Computed values

transition-state theory on rev-vdW-DF2//r2SCAN+rVV10 predicts that isopropoxodimethylaluminium adsorbed on bare cobalt(0001) (0.84 nm² cell) (remark: this method missed its lab check on desorption) has an E$_{a}$(molecular desorption, 250 °C) in the Arrhenius rate law of 1.50 eV, a decadic logarithm of the molecular desorption rate constant in s⁻¹ at 150 °C of 0.6, a decadic logarithm of the molecular desorption rate constant in s⁻¹ at 250 °C of 4.0, a decadic logarithm of the molecular desorption rate constant in s⁻¹ at 350 °C of 6.3 and a decadic logarithm of the molecular desorption rate constant in s⁻¹ at 450 °C of 8.0.

ωB97X-D3(BJ) gives the bimolecular gas-phase insertion step SiH₂ + TiI₄ → Ti(SiH₂I)I₃ an entropy of reaction at 298 K and 1 bar of -137.7 J/(mol K) and a vibrational zero-point term in Δ$_{r}$H of 15.3 kJ mol⁻¹.

r2SCAN + Landauer transport predicts that Mo substituting for Ru at the Σ5 (310)[001] symmetric tilt grain boundary in CsCl-type RuAl (1.18 solute atoms per nm²) (remark: this method missed its lab check on pure metals' clean boundaries; may not be converged) has a Δγ$_{GB}$ (specific resistance change from the clean GB) of 0.060 fΩ m², an area-specific resistance of 2.45 fΩ m², an average reflection probability R of 76.2 % and a Landauer conductance per unit area of 0.3111 ×10¹⁵ S/m².

rev-vdW-DF2//r2SCAN+rVV10 predicts that the reaction H* + H* → H2(g) (recombinative desorption) at the two atoms of one dimer (Si-H and Si-H) on H:Si$_{0.25}$Ge$_{0.75}$(001)-2×1 (2.51 nm² cell) (remark: r2SCAN+rVV10 missed its lab check on barriers; one random arrangement of the alloy) has an activation energy barrier (E$_{a}$) of 2.43 eV and an E$_{a}$,rev (from adsorbed products) of 0.64 eV.

r2SCAN ΔSCF on r2SCAN+rVV10 geometries gives a C atom (bonded to 3 H and Al; one of 2 alike) of intact adsorbed AlMe2F on hydroxylated (0001) surface of α-Al$_{2}$O$_{3}$ with a bridging OH density of 15.3 nm⁻² (coverage 0.73 per nm²) (remark: its lab check passed, but had no case like this) a C 1s binding energy (referenced to the vacuum level of the adsorbate-free surface, calibrated to one measured line) of 287.65 eV.

optB88-vdW//rev-vdW-DF2 predicts that the reaction Mo((CH3)3CN)2* → Mo(CH3C(CH2)(CH3)N)((CH3)3CN)* + H* on Mo/N-terminated β-Mo2N(001) (remark: the same calculation in rev-vdW-DF2 missed its lab check; the program warned about an electronic state) has an E$_{TS}$ − E$_{IS}$, with the adsorbed reactant as initial state of 0.90 eV.

transition-state theory on rev-vdW-DF2//r2SCAN+rVV10 gives the etch step (*Ge)2GeCl2 → the surface without it + GeCl2(g) (GeCl2 leaving; once the site has reacted with 1 Cl2) on Si$_{0.5}$Ge$_{0.5}$(100)-(2×1) with one Cl per dimer atom (at a site where one Ge atom starts bonded to Cl at 2.14, Cl at 2.25, Ge at 2.43, Ge at 2.53 Å, 1.22 nm² cell) (remark: r2SCAN+rVV10 missed its lab check on barriers; a lower path may exist; includes the strain of a crowded layer; one random arrangement of the alloy) a log10(k/s⁻¹) from the start of the reaction path at 25 °C of 5.2, a log10(k/s⁻¹) from the start of the reaction path at 250 °C of 8.9 and a log10(k/s⁻¹) from the start of the reaction path at 600 °C of 10.9.

r2SCAN+rVV10 gives dichlorodimethylsilane adsorbed on SiOCH, modeled as methylated amorphous SiO$_{2}$ with 2.8 Si-CH$_{3}$ and 1.4 OH per nm² (1.45 nm² cell) (remark: one patch of a glass that a learned potential made; the slab may have a lower form) a Δμ per cell on adsorption (positive for positive end outward) of -0.22 e Å, a ZPE correction to the adsorption energy of 0.02 eV and a molar entropy of adsorption (harmonic) at 250 °C and 1 bar of -159 J/(mol K).

r2SCAN meta-GGA predicts that the F_O defect in amorphous In$_{2}$O$_{3}$ (at an O site originally bonded to In at 2.12 Å, In at 2.13 Å, In at 2.26 Å, In at 2.36 Å) (remark: a learned potential made the glass; not checked against measurements; one site in one model; in a larger cell the conduction band may take its electrons) has a (+1/-1) defect level below the bottom of the conduction band of -1.97 eV.

r2SCAN+rVV10 gives a bilayer of α-In2Se3 (fourfold side up) on α-In2Se3 (fourfold side down) sliding from AbBcA BaCcB to AbBcA CbAaC stacking (at -4% biaxial strain, sites lettered from the bottom, anions in capitals) (remark: not checked against measurements; a layer's own planes slip at some shifts, so it may keep its form only by symmetry) a lattice constant (fixed at the monolayer value under this strain) of 3.867 Å, a change in the potential step ΔV = V(vacuum above) − V(vacuum below) of -25.4 mV, a switchable 2D polarization (half the absolute change in out-of-plane dipole moment per unit area) of 0.112 pC/m, an interlayer adhesion energy of 16.59 meV Å⁻² and a critical shear stress for interlayer sliding of 300 MPa.

r2SCAN meta-GGA gives the CTB on (111) in cadmium telluride (CdTe) (space group No. 216) (a rotation twin, with 10×10²⁰ free holes per cm³) (remark: not checked against measurements) a fault energy per unit area of 5.4 mJ/m².

HSE06 on r2SCAN geometries predicts that an In atom (bonded to 6 O at 2.08 to 2.50 Å) in amorphous In-Ga-Zn oxide (In:Ga:Zn = 2:1:2) (defect-free, quenched sample 3) (remark: such values missed their lab check, which had only other elements; a learned potential made the glass) has an indium-115 quadrupolar coupling C_Q of 222 MHz.

ωB97M-V//r2SCAN+rVV10 gives the reaction Be (adatom) + Al (top layer) → Be (top layer) + Al (adatom) (an adatom's exchange into the top layer) on AlN(11-20) clean surface (1.07 nm² cell) (remark: not checked against measurements) a reaction energy, E(products) − E(reactants) of -0.62 eV.

r2SCAN+rVV10 predicts that ZrO$_{2}$ (polar orthorhombic Pca2₁) doped with Y on 6.25% of the cation sublattice and charge-balanced by vacancies on 1.56% of O sites ((001) film at -2% biaxial strain, one quasi-random Zr30Y2O63 cell, uniform polarization reversal with oxygen crossing the cation planes, through Pbcm) has a saddle-point volume per cation site of 33.07 Å^3 and a calculated bandgap energy (at the transition state) of 3.34 eV.

r2SCAN with HSE06 band edges predicts that interstitial Cr in beta-Ga2O3 (space group C2/m) (in the growth that favours it most, with chemical potentials relative to the elements of -1.09 eV for Cr) (remark: a lower state may be missing; not checked against measurements) has an energy of formation for net charge +2 with the electron chemical potential at the VBM of -1.97 eV, an energy of formation for net charge +1 with the electron chemical potential at the VBM of 1.55 eV and an energy of formation for net charge 0 with the electron chemical potential at the VBM of 5.32 eV.

CCSD(T)//ωB97X-D3(BJ) gives the gas-phase dissociative electron attachment e⁻ + PhCN → Ph + CN⁻ (parent molecule: benzonitrile) (remark: not checked against measurements) a 0 K thermochemical limit for the reaction of 1.88 eV.

ωB97M-V/SMD//B3LYP-D4 gives the reaction HCl + Si(OH)$_{3}$(NH$_{2}$) → NH$_{3}$ + SiCl(OH)$_{3}$ in aqueous solution (undissociated molecules at 1 mol/L in pure water, no explicit solvent) (remark: checked against only a few measurements) a G(products) − G(reactants) at 25 °C of -34.6 kJ mol⁻¹ and an electronic energy difference ΔE$_{el}$ (products minus reactants) of -38.4 kJ mol⁻¹.

r2SCAN + spin-orbit coupling + Boltzmann transport with a constant mean free path gives LiAg2Ge (space group Fm-3m) (r2SCAN structure) (remark: the same calculation in r2SCAN missed its lab check) an initial slope dρ_H/dB of the ordinary Hall resistivity at 295 K (negative if electron-like) of 2.09 ×10⁻¹⁰ m³/C.

r2SCAN-D4//ωB97X-D3(BJ) gives the gas-phase dissociation BMe(NEtMe) → B(NEtMe) + CH3 (remark: not checked against measurements) a dissociation energy at 0 K of 3.08 eV.

r2SCAN+rVV10 predicts that the reaction Sn (adatom) + Sb (top layer) → Sn (top layer) + Sb (adatom) (an adatom's exchange into the top layer) on clean Si(001)-2×1, with its top layer of Sb (2.36 nm² cell) (remark: the path was followed in a higher electronic state) has a ΔE$_{ZPE}$ of the reaction of 0.01 eV.

LAK on r2SCAN geometries gives an O atom (bonded to 1 In and 2 Ga; to 2 In and 2 Ga without the defect; 2.82 Å from the defect) at an O vacancy holding one H (charge -1; as H on metal; the missing O was bonded to 3 In and 1 Zn; nearest metals Zn at 1.6 Å, In at 2.0 Å, In at 2.3 Å, In at 2.5 Å and Ga at 3.6 Å) in a-InGaZnO$_{4}$ (remark: such values missed their lab check; a learned potential made the glass; metals trap two of the electrons, and in HSE06 such forms are almost never as stable as charge +1) a ¹⁷O quadrupole coupling constant (C_Q) of -3.18 MHz.

HSE06 hybrid DFT gives a cobalt-on-silicon substitution in 4H-silicon carbide (on the hexagonal site of Si, net spin 4 μB at charge -1 and 3 μB at charge -2) (remark: the spin is unsure; from an extrapolated curve; such barriers missed their lab check, and real ones can be far lower) a classical hole trapping barrier from configuration-coordinate potential energy curves, defect charge -2 before capture of 2.47 eV.

RPBE on rescaled r2SCAN geometries predicts that C at a vacancy trap on the Si sublattice of ruthenium monosilicide (RuSi) (space group No. 221) (remark: not checked against measurements) has a log₁₀ c$_{v}$ for 50% C trapping at 100 °C (c$_{v}$ in vacancies per host atom) of -12.5, a log₁₀ c$_{v}$ for 50% C trapping at 400 °C (c$_{v}$ in vacancies per host atom) of -7.2 and a log₁₀ c$_{v}$ for 50% C trapping at 800 °C (c$_{v}$ in vacancies per host atom) of -4.8.

r2SCAN-D4//ωB97X-D3(BJ) predicts that the gas-phase dissociative electron attachment e⁻ + SiCpH3 → SiCpH2 + H⁻ (remark: not checked against measurements) has a 0 K thermochemical limit for the reaction of 3.00 eV.